Computed values

HISS run on ZrMnGe2 [P4/nmm], (100) surface, 11.2 Å film (remark: doubtful: it includes the strain energy of another functional's geometry) finished: surface energy = 1.6 J m-2
HSE06 run on Pt-Ag compound PtAg3 [Pm-3m], Sc_{Ag}, on 1 of 24 sublattice sites (remark: doubtful: it includes the strain energy of another functional's geometry) finished: energy of substitution = -2.7 eV
PBEsol run on ordered Sr0.25Ca0.75ZnO2 [Pm] finished: ΔE_mix vs. Pnma SrZnO2 and Pnma CaZnO2 = 9.961 meV/atom
HSE06 run on Sr4PSbICl [P2/m] finished: B0 = 26 GPa
HSE03 run on B4P2AsSb(010) slab [Cm], t_film = 5.0 Å finished: computed smallest valence-to-conduction band gap at the same k-point = 0.472 eV
PBEsol run on FeNi6Ge [P4/mmm], Co substituting for Fe, 1 in 4 finished: mean density of states in a window of roughly ±0.4 eV centred on EF = 0.901 states/eV per atom, spin polarisation near the Fermi level = -40.53 %, net spin magnetisation per cell = 20.4 μ_B, maximum site-projected spin moment = 2.906 μ_B
MACE-MPA-0 (machine-learned potential) run on Ba-Pt-Pd compound Ba4PtPd2 [I-42d], neutral V_{Pt}, 28-atom supercell, referenced to the pure elements finished: defect formation energy = 1.4 eV
HSE06 run on AlB2-type YB2, Ta_{Y}, on 1 of 8 sublattice sites (remark: doubtful: it includes the strain energy of another functional's geometry) finished: energy of substitution = -0.8 eV